First-principles data

According to G₀W₀@r2SCAN, SrGe2 [P-3m1] has a G0W0 electron lifetime at 2 eV of 14.8 fs, a mean free path for inelastic scattering of 2 eV electrons at the G0W0 level of 8.1 nm, a mean free path for inelastic scattering of 5 eV electrons at the G0W0 level of 1.9 nm, a G0W0 quasiparticle lifetime of holes 2 eV below the Fermi level of 12.7 fs and an inelastic mean free path (IMFP) of 2 eV holes from G₀W₀ of 7.1 nm. According to r2SCAN+U, PtCoAsO6 [P-31c] has a volume of 10.3 Å³ per atom. At the HSE06 level, TlHgO [C2/m] shows an E_f of -0.40 eV per atom. At the Boltzmann equation in r2SCAN level, MnCd3Te4 [I-42m] (temperature: 300) (remark: without scattering by spins) shows an average lattice thermal conductivity at 300 K (r2SCAN) of 4.9 W m⁻¹ K⁻¹, a lattice thermal conductivity along the least conductive direction at 300 K (BTE, r2SCAN) of 4.77 W m⁻¹ K⁻¹ and a r2SCAN Boltzmann-transport lattice thermal conductivity anisotropy (highest/lowest direction) at 300 K of 1.04. Measurements on SnGaAgSe4 (tetragonal) find a density of 5.419 g/cm³ (calculated from X-ray cell). According to r2SCAN, SnGaAgSe4 [I-4] has a mass per unit volume of 5.28 g/cc, a decomposition energy (negative if stable) of 2 meV atom⁻¹ and a cohesive energy (E_coh) of 3.22 eV per atom. At the MPB, on r2SCAN+rVV10 with the gap of HSE06 level, ZnCd3Te4 [I-42m] shows a minimum wavelength for anomalous GVD in a waveguide of 971 nm. According to r2SCAN, from the optical spectrum, Bi3GeSe6 [R3] has a plasma frequency ωp of the free electrons of 1.56 eV. At the r2SCAN level, IrNi3Dy4 [Pmm2] (remark: 4f moments left out) shows a magnetic moment of 0.00 μB/atom. At the r2SCAN level, Sn3AgCa3 (1 0 -1) [C2/m] shows a work function Φ of 3.28 eV. According to Meep, on r2SCAN, PdScSi [Pnma] has an extinction ratio of the wire grid at 248 nm of 30.7 dB and a transmission of the wire grid at 248 nm of 45 %. At the r2SCAN+D4 level, SiAs4Se4 [P-3m1] shows a modulus of elasticity in shear of 25 GPa and a modulus of elasticity of 60 GPa. According to r2SCAN+rVV10, Ag3PSe4 (0 1 0) [Pmn21] has a γ_surf of 0.27 J/m2. According to r2SCAN+rVV10, Mg4Te3Se [P-43m] (temperature: 300) has a highest principal lattice thermal conductivity (LTC) at 300 K from an r2SCAN phonon BTE calculation of 11.03 W m⁻¹ K⁻¹, an isotopically pure average lattice thermal conductivity at 300 K (r2SCAN, BTE) of 11.54 W m⁻¹ K⁻¹, a Γ_4ph/Γ_total of heat-carrying phonons at 300 K (r2SCAN, BTE) of 16.8 %, a MFP below which phonons contribute 50% of κ_lat at 300 K (r²SCAN, BTE) of 125.4 nm, an a-axis lattice thermal conductivity at 300 K (r2SCAN, phonon BTE) of 11.03 W m⁻¹ K⁻¹ and a BTE-calculated b-direction phonon thermal conductivity κph at 300 K in r2SCAN of 11.03 W m⁻¹ K⁻¹. According to r2SCAN, In6PtGe2O9 [Fm-3m] has a mass per unit volume of 7.55 g/cc, a decomposition energy (negative if stable) of -17 meV atom⁻¹ and a cohesive energy (E_coh) of 4.56 eV per atom. At the HSE06 level, TiCa6O8 [Fm-3m] shows a calculated bandgap of 5.21 eV. According to r2SCAN, Ni3Er4Si [Pmm2] has an E_f of -0.57 eV per atom. At the r2SCAN+U level, NiGeO2 [P1] shows a MFP above which phonons contribute half of κL at 300 K from the Boltzmann transport equation with r²SCAN+U of 21.0 nm and a four-phonon scattering fraction for heat-carrying modes at 300 K from the Boltzmann transport equation with r2SCAN+U of 25.0 %. In the lab, ZnO (wurtzite, P63mc) shows a thermal conductivity of 60 W/(m K) (in the basal plane). At the HSE06 level, ZnO [F-43m] (temperature: 300) shows a κph at 300 K along the most thermally conductive direction, from the BTE at the HSE06 level of 59.70 W m⁻¹ K⁻¹, a mean lattice contribution to the thermal conductivity at 300 K with all elements monoisotopic (Boltzmann equation, HSE06) of 66.98 W m⁻¹ K⁻¹, a four-phonon scattering fraction for heat-carrying phonons at 300 K (BTE, HSE06) of 11.4 %, a phonon MFP at 50% of cumulative κL at 300 K from the HSE06 Boltzmann transport equation of 152.6 nm, a κ_lat (a axis, 300 K, HSE06 BTE) of 59.70 W m⁻¹ K⁻¹ and a lattice thermal conductivity κb at 300 K from HSE06 BTE calculations of 59.70 W m⁻¹ K⁻¹. At the r2SCAN level, AlPtCo (1 1 1) [Cmcm] (remark: perhaps lowered by a distortion) shows a γ_surf of 1.88 J/m2. At the r2SCAN level, InNiY [P-62m] shows a mass per unit volume of 7.26 g/cc, a decomposition energy (negative if stable) of 3 meV atom⁻¹, a cohesive energy (E_coh) of 4.27 eV per atom and a DOS(EF) of 0.89 per eV per atom. At the Boltzmann equation in r2SCAN+rVV10, with S's mass set to 79 level, CeBa3S7 [Imm2] (temperature: 300, mass of: S, mass: 79.0) shows an orientation-averaged phonon thermal conductivity at 300 K from the Boltzmann transport equation using r²SCAN and a modified mass for one element of 1.91 W m⁻¹ K⁻¹, a largest principal value of the r2SCAN BTE lattice thermal conductivity tensor at 300 K with the mass of one element artificially altered of 2.23 W m⁻¹ K⁻¹, a r2SCAN BTE phonon thermal conductivity κph in the direction of poorest heat conduction at 300 K, with one element assigned a different mass of 1.53 W m⁻¹ K⁻¹, a κ_lat anisotropy ratio (max/min) at 300 K from the r2SCAN phonon BTE with mass substitution on a single element of 1.45, a κ_lat (avg., isotopically pure, 300 K, r2SCAN-BTE, mass of one element modified) of 1.92 W m⁻¹ K⁻¹ and a mean relative phonon linewidth at 300 K (BTE, r2SCAN, one element's mass changed) of 1.57 %. At the Boltzmann equation in r2SCAN+rVV10, with S's mass set to 79 level, 2H-SnS2 [P-3m1] (temperature: 300, mass of: S, mass: 79.0) shows a relative coherence contribution to the lattice thermal conductivity at 300 K (BTE, r2SCAN, one element's mass changed) of 0.82 %, a four-phonon scattering fraction for heat-carrying modes at 300 K from the Boltzmann transport equation with r2SCAN and an altered atomic mass for one element of 4.5 %, a mean free path above which phonons carry half of the heat at 300 K (Boltzmann transport equation, r²SCAN, altered mass for one element) of 33.9 nm, a BTE-calculated LTC along the a axis at 300 K using r2SCAN with one element assigned a different mass of 13.33 W m⁻¹ K⁻¹, a b-axis lattice thermal conductivity at 300 K (BTE, r2SCAN) with the atomic mass of one element changed of 13.33 W m⁻¹ K⁻¹ and a r²SCAN Boltzmann transport lattice thermal conductivity κ_lat along c at 300 K with an artificial mass for one element of 1.74 W m⁻¹ K⁻¹. According to a learned potential, harmonic, on a structure that the potential relaxed and DFT didn't, CuBaSi [P63/mmc] has a lowest Γ-point optical phonon frequency from a machine-learned potential (negative if imaginary) of 64 cm⁻¹, a ML-potential frequency of the top Gamma-point phonon excluding the LO shift of 261 cm⁻¹, a lowest cell-doubling zone-boundary phonon frequency (MLIP, imaginary modes shown as negative) of 39 cm⁻¹, a most negative phonon frequency (MLIP, 0 if no imaginary modes) of 0 cm⁻¹, a MLIP maximum phonon frequency of 266 cm⁻¹ and an average vibrational frequency calculated with a machine-learned force field of 139 cm⁻¹. As measured, GaN (P63mc) has a thermal conductivity of 2 W/(cm K) (single crystal, 1e+18 carriers per cm³, in the basal plane, 298 K, n-type, laser flash) and a thermal conductivity of 2 W/(cm K) (single crystal, 1e+18 carriers per cm³, along c, 298 K, n-type, laser flash). According to r2SCAN, zinc-blende GaN [F-43m] has an a-axis lattice thermal conductivity at 300 K (r2SCAN, phonon BTE) of 224.07 W m⁻¹ K⁻¹, a BTE-calculated b-direction phonon thermal conductivity κph at 300 K in r2SCAN of 224.07 W m⁻¹ K⁻¹, a c-axis κ_lat at 300 K from first-principles Boltzmann transport (r²SCAN) of 224.07 W m⁻¹ K⁻¹, a MFP below which phonons contribute 50% of κ_lat at 300 K (r²SCAN, BTE) of 290.0 nm, an isotopically pure average lattice thermal conductivity at 300 K (r2SCAN, BTE) of 322.87 W m⁻¹ K⁻¹ and a Γ_4ph/Γ_total of heat-carrying phonons at 300 K (r2SCAN, BTE) of 6.0 %.